DFT results

| crystal | space group | theory | remark | direct optical absorption onset E_onset at 1 μm⁻¹ [eV] | calculated energy difference ΔE (absorption onset minus band gap) [eV] | direct optical absorption onset E_onset at 10 μm⁻¹ [eV] | α_dir(589 nm) [per μm] | ideal solar cell efficiency for a 0.5 μm thick absorber with direct absorption only [%] |
|---|---|---|---|---|---|---|---|---|
| tetragonal Hf2Mg2BaO7 | I4/mmm | r2SCAN shifted to the HSE06 gap | - | 5.69 | 0.48 | 6.26 | 0.00 | 0.0 |
| tetragonal Tm2Ge2O7 | - | r2SCAN shifted to the HSE06 gap | 4f levels left out | 5.83 | 0.04 | 6.69 | 0.00 | 0.0 |
| Sr4PtO6 | R-3c | r2SCAN shifted to the HSE06 gap | - | 4.14 | 0.18 | 4.44 | 0.00 | 0.0 |
| trigonal POF3 | P-3m1 | r2SCAN+rVV10 shifted to the HSE06 gap | - | 8.19 | 0.15 | 9.23 | 0.00 | 0.0 |
| monoclinic C5H4NO3PSn | P21/c | r2SCAN+rVV10 shifted to the HSE06 gap | - | 3.98 | 0.09 | 5.23 | 0.00 | 0.0 |
| monoclinic VCoFrF6 | C2/m | r2SCAN+U shifted to the HSE06 gap | - | 4.21 | 0.78 | 6.95 | 0.00 | 0.3 |
| hexagonal WFe2Ba3O9 | P63mc | r2SCAN+U shifted to the HSE06 gap | - | 3.72 | 0.14 | 4.25 | 0.00 | 0.6 |
| rhombohedral CrMn4F10 | R-3m | r2SCAN+U shifted to the HSE06 gap | - | 4.82 | 1.90 | 7.89 | 0.00 | 0.2 |